| formula | space group | case | method | remark | result |
|---|---|---|---|---|---|
| Al7Ag5Y | No. 5 | Cd_Al center (next to 6 Ag, 7 Al and 1 Y), 1 in 14 | r²SCAN+SOC | - | density of states within about 0.4 eV of the Fermi energy 0.240 states/eV per atom |
| Al2Ga4P3As3 | No. 6 | neutral Ga_As center (site 2 of 3), 24-atom cell, from the pure elements | PET-OMAD-S (machine-learned potential) | - | E_form 1.9 eV |
| InZn3Ag3 | No. 176 | neutral In_Zn center, 28-atom cell | SG4 | - | density of states within about 0.4 eV of the Fermi energy 0.231 states/eV per atom |
| AlMn2O6 | No. 162 | (10-10) face, 16.3 Å film | r2SCAN meta-GGA | - | E_vac − E_F 6.4 eV |
| Au2V3 | No. 139 | (1 1 0) face, 6.5 Å film | r²SCAN+SOC | - | calculated bandgap energy 0.0 eV |
| Al2GaPt4Y | No. 166 | Pb_Ga center, 1 in 4 | r2SCAN meta-GGA | - | substitution energy 3.1 eV |
| AuPtTi | No. 107 | (1 1 0) face, 4.7 Å film | r²SCAN+SOC | - | E_vac − E_F 4.6 eV |
| La3B4 | No. 71 | (1 0 0) face, 7.9 Å film | AM05 | - | density of states within about 0.2 eV of the Fermi energy 0.628 states/eV per atom |
| ScIn2N3 | Immm | neutral Sc-on-In antisite, 30-atom cell, from the pure elements | vdW-DF-C09 | doubtful: it includes the strain energy of another functional's geometry | E_form -4.8 eV |
| Sc2Fe3Al | P63/mmc | - | GGA-PBEsol | - | softest optical mode frequency at q = 0 (negative if unstable) 111.3 cm-1 |
| Ni2Re3Mn3Y4Si8 | No. 121 | - | vdW-DF2 | doubtful: it includes the strain energy of another functional's geometry | ΔH_mix relative to Y2Mn3NiSi4 (P-4m2) and Y2Re3NiSi4 (P-4m2) -0.066 meV per atom |
| CdPb4Te5 | - | (100) thin film, about 8 Å thick ({322} on the underlying cubic axes), with Se for the outermost Te | PBEsol+D3(BJ) | - | ionization potential (IP) 4.6 eV |
| Al6RuIrTa4 | No. 164 | - | GGA-PBEsol | - | average volume per atom 15 Å^3/atom |
| Sn3Br2I4 | No. 164 | - | HSE06 hybrid DFT | - | calculated largest eigenvalue gap in the neighborhood of the Fermi level 2.265 eV; calculated electronic gap between occupied and empty levels 2.265 eV |
| Mo5Ge3C | No. 193 | neutral V_C center, 36-atom cell, from the pure elements | MACE-MPA-0 (machine-learned potential) | - | E_form -0.1 eV |
| MgZn2-type Ag2K | - | - | r2SCAN meta-GGA | - | average volume per atom 24 Å^3/atom |
| TaCaSr2O6 | No. 14 | Ba_Ca center, 1 in 4 | r²SCAN+SOC | - | density of states within about 0.4 eV of the Fermi energy 0.830 states/eV per atom |
| Bi6CaSr | No. 123 | neutral V_Ca center, 32-atom cell, from the pure elements | GGA-PBEsol | doubtful | E_form 2.0 eV |
| yavapaiite-type ZrBaP2O8 | - | neutral V_O center (site 1 of 3), 36-atom cell | DD-r²SCANH | - | calculated largest eigenvalue gap in the neighborhood of the Fermi level 6.461 eV; calculated electronic gap between occupied and empty levels 6.461 eV |
| Be2MgP2 | No. 164 | (11-20) face, 9.1 Å film | HSE06 hybrid DFT | - | ionization potential (IP) 5.2 eV |
| inverse Heusler Fe2CoSi | F-43m | (110) surface, 7.8 Å film | DFT-LDA | - | highest spin magnetic moment among all atomic sites 2.550 μB |
| Ru4WTa5 | No. 123 | - | GGA-PBEsol | doubtful: the cell is unstable against strain in DFT | C11 280.9 GPa; C12 320.0 GPa; C13 206.7 GPa; C33 399.7 GPa; C44 90.61 GPa |
| Al2In5NP6 | No. 8 | Cd_In center (site 1 of 5), 10% Cd | r2SCAN meta-GGA | - | calculated largest eigenvalue gap in the neighborhood of the Fermi level 0.941 eV; calculated electronic gap between occupied and empty levels 0.000 eV |
| AlMnGe | No. 62 | (1 0 0) face, 12.4 Å film | GGA-PBEsol | doubtful | E_surf 2.2 J m-2 |
| Cu2CeSi2 | - | (100) thin film, about 8 Å thick, with La for the outermost Ce | r2SCAN meta-GGA | - | calculated bandgap energy 0.0 eV |
| AlPd3Sc2 | No. 164 | - | r²SCAN-L | - | density of states within about 0.4 eV of the Fermi energy 0.574 states/eV per atom |
| Bi2CuPd9 | No. 123 | - | r2SCAN meta-GGA | - | length of lattice vector a 4.043 Å; length of lattice vector c 11.88 Å |
| PdPt2Co | No. 123 | (1 1 0) face, 5.7 Å film | HSE06 hybrid DFT | doubtful: the run may have ended in a false, metastable or unconverged electronic or spin state | density of states within about 0.2 eV of the Fermi energy 0.293 states/eV per atom; spin polarization around the Fermi energy -2.46 %; highest spin magnetic moment among all atomic sites 2.524 μB |
| SnRu5Ti4 | No. 123 | (1 1 0) face, 8.7 Å film | r²SCAN+D3(BJ)-ATM | doubtful: it includes the strain energy of another functional's geometry | E_surf 2.6 J m-2 |
| α-Cs3Sb2Cl9 | No. 164 | Cd_Sb center, 25% Cd | WC | doubtful | net magnetic moment of the simulation cell (spin only) 0.001 μB; highest spin magnetic moment among all atomic sites 0.000 μB |
| In2Ag2Ba | No. 129 | (1 0 0) face, 4.8 Å film | WC | doubtful: the cells may differ in a second way, such as a distortion that only some of them made, so their differences needn't come from the stated change | E_vac − E_F 3.2 eV |
| Al6Sb5As | No. 189 | - | OFR2 | - | average volume per atom 22 Å^3/atom |